DFT results

formula	symmetry	method	equilibrium volume predicted by a machine-learned interatomic potential [Å³ per atom]	MLFF-predicted E_form after MLFF relaxation [eV per atom]	energy relative to competing phases from a machine-learning potential at its own optimized geometries [meV atom⁻¹]
OsMnBaO₆	Imma	the learned potential PET-OMATPES, at its own relaxed structure and not DFT's	13.32	-1.853	68